compound & case & functional & remark & in-plane surface stress τ in the direction of the 6.69 Å cell vector (positive in tension) [N/m] & transverse surface stress (90° to the 6.69 Å cell axis, tensile > 0) [N/m] & shear surface stress abs(f$_{12}$) (axis 1 along the 6.69 Å lattice vector) [N/m] \\
\hline
a free-standing (-111) film of 5 cation layers cut from monoclinic (P21/c) HfO2 & with 1 × (3 O replaced by 2 N) on each face per 44 Å² cell & r2SCAN+rVV10 & not checked against measurements & 2.51 & 5.04 & 0.37 \\